Simulation summary

Crystal & Space group & Case & Theory & Surface energy σ [J/m2] \\
\hline
Mo3Pd2N & P4132 & (321) surface & DFT (r2SCAN) & 2.6 \\
W₂Ta₅(112̄0) surface & R3̄m & - & DFT (r2SCAN) & 2.8 \\